DFT results

LC-ωPBE gives the neutral point defect V_{Cu} in CaCuPtO4 (space group Imma) (simulation box of 28 atoms) (remark: doubtful: the moment doesn't fit the electron count, so bands are partly filled on this k-mesh) a calculated maximum gap around the Fermi energy of 0.899 eV, a calculated E_LUMO − E_HOMO of 0.000 eV, a net spin magnetisation per cell of 1.5 μ_B and a maximum atom-resolved spin moment of 0.747 μ_B.

PBEsol predicts that Sc10Sb3Te3 (space group P-62m) has an electronic DOS in a window of about ±0.4 eV centered on the Fermi energy of 0.791 states/eV per atom.

r2SCAN gives AgIn4AlTe8 (space group P-42m) a formation enthalpy of -0.45 eV atom⁻¹.

PBEsol predicts that the point defect In_{Hg} in CuHgF5 (space group P-1) (1 out of 4) has a net spin magnetisation per cell of 0.999 μ_B and a maximum atom-resolved spin moment of 0.922 μ_B.

r2SCAN gives the neutral point defect Mo_{W} (site 2 of 2) in ordered W0.75Mo0.25Si2 (space group P4/mmm) (supercell size: 48 atoms, reference: pure elements) an E_form of -0.49 eV.

r2SCAN gives a (100)-oriented film of LaBi3 (thickness ≈ 9 Å, indexed as {110} in the underlying tetragonal cell, Mg substituted for the outermost Bi) an electron work function of 3.37 eV.

PBEsol predicts that the (001) surface of PaCl4 (space group I41/amd) (5.6 Å film) (remark: doubtful) has an electron work function of 4.40 eV.

HSE06 predicts that the neutral point defect V_{Ti} (14-fold site) in Ti7Al6 (space group R-3m) (simulation box of 52 atoms) has an electronic DOS in a window of about ±0.4 eV centered on the Fermi energy of 0.515 states/eV per atom.

TASK gives KNaCdPbS4 (space group C2) a median ħω of optical transitions of 6.618 eV.

BEEF-vdW predicts that the (11-20) surface of ScCuIn (space group P63/mmc) (4.5 Å film) has an electronic DOS in a window of about ±0.2 eV centered on the Fermi energy of 1.212 states/eV per atom.

PBEsol gives the (110) face of Mn3Au4 (space group I4/mmm) (7.0 Å slab) (remark: not the ground state) an electronic DOS in a window of about ±0.2 eV centered on the Fermi energy of 0.574 states/eV per atom, a spin polarisation in the vicinity of the Fermi level of -39.38 % and a maximum atom-resolved spin moment of 4.082 μ_B.

PBEsol gives the neutral point defect V_{Sn} in AgInSn (space group P2/m) (supercell size: 24 atoms, reference: pure elements) an E_form of 0.72 eV.

vdW-DF2 predicts that the point defect Cr_{Mo} (next to 4 S and 2 Se) in Ta2Mo3S5Se5 (space group P1) (1 out of 6) has an electronic DOS in a window of about ±0.4 eV centered on the Fermi energy of 0.428 states/eV per atom.

HSE06 predicts that the (11-20) face of ZrAuCu (space group P-6m2) (11.2 Å slab) has a calculated Eg of 0.00 eV.

HSE06 predicts that the (100) face of YZrAs (space group P4/nmm) (8.1 Å slab) has a calculated Eg of 0.00 eV.

HSE06 predicts that RhCu5 (space group C2/m) has a calculated Eg of 0.00 eV.

PBEsol predicts that ordered KI0.25Cl0.75 (space group Pm-3m) has a polycrystalline longitudinal sound velocity of 3.413 km/s, a transverse wave speed cT in a polycrystalline solid of 1.897 km/s and a θD from elastic constants of 194.3 K.

r2SCAN gives the (110) face of SrMgLaIn (space group P4mm) (11.1 Å slab) an electronic DOS in a window of about ±0.2 eV centered on the Fermi energy of 0.920 states/eV per atom.

HSE06 predicts that GaAl5As5Sb (space group Pm) has a calculated maximum gap around the Fermi energy of 1.482 eV and a calculated E_LUMO − E_HOMO of 1.482 eV.

PBEsol predicts that the point defect Ni_{Co} in YCoGa5 (space group P4/mmm) (1 out of 4) has an electronic DOS in a window of about ±0.4 eV centered on the Fermi energy of 0.358 states/eV per atom.

optPBE-vdW gives the (11-20) face of ordered Ba0.5Sr0.5ZnSn (space group P-3m1) (4.6 Å slab) (remark: doubtful: it includes the strain energy of another functional's geometry) a surface energy of 0.73 J/m^2.

PBEsol+DMFT predicts that the point defect Cr_{Cu} (site 1 of 2) in Cu3PS4 (space group Pmn21) (16.7% Cr-doped) has a maximum long-time d-shell magnetic moment in the paramagnetic phase of 4.688 μ_B and a maximum short-time (τ = 0) d-shell moment of 4.722 μ_B.

PBEsol predicts that the (001) face of Sc2S3 (space group Fddd) (21.8 Å slab) has a calculated Eg of 0.98 eV. In the lab, bulk Sc2S3 (Fddd) shows a band gap of 2.78 eV.

r2SCAN gives Sc2RuIn (space group P4/mmm) a formation enthalpy of -0.67 eV atom⁻¹.

HSE12s predicts that the (10-10) face of Nb2IrCo3 (space group P63/mmc) (12.3 Å slab) (remark: doubtful: the cells may be in different spin or electronic states, so their differences needn't come from the stated change) has an electronic DOS in a window of about ±0.2 eV centered on the Fermi energy of 0.647 states/eV per atom.

PBEsol predicts that PtPd8As2 (space group C2/m) (remark: without LO-TO splitting) has a highest Γ-point phonon frequency of 246 cm^-1.

HISS gives Zn substituting for Mg in Mg2PdBi (space group P4/mmm) (1 in 16) an electronic DOS in a window of about ±0.4 eV centered on the Fermi energy of 0.290 states/eV per atom.

PBEsol predicts that Cu substituting for Cr (8-fold site) in Cr3Au5 (space group Cmmm) (8.33% Cu) (remark: not the ground state) has an electronic DOS in a window of about ±0.4 eV centered on the Fermi energy of 0.759 states/eV per atom, a spin polarisation in the vicinity of the Fermi level of 42.59 %, a net spin magnetisation per cell of 43.89 μ_B and a maximum atom-resolved spin moment of 3.665 μ_B.

LDA predicts that the (001) surface of orthorhombic PtSi (space group Pnma) (5.9 Å film) (remark: doubtful: it includes the strain energy of another functional's geometry) has a surface energy of 1.78 J/m^2.

HSE06 predicts that CaPtZn3 (space group Cmcm) has an electronic DOS in a window of about ±0.2 eV centered on the Fermi energy of 0.292 states/eV per atom.

SG4 predicts that the point defect Pb_{Bi} in Sr5Bi3 (space group P63/mcm) (1 out of 12) has an electronic DOS in a window of about ±0.4 eV centered on the Fermi energy of 0.327 states/eV per atom.

MS-PBEl predicts that the neutral point defect O_{i} in Ga5N2As3 (space group C2) (supercell size: 30 atoms, reference: pure elements) (remark: doubtful: it includes the strain energy of another functional's geometry) has an E_form of -0.87 eV.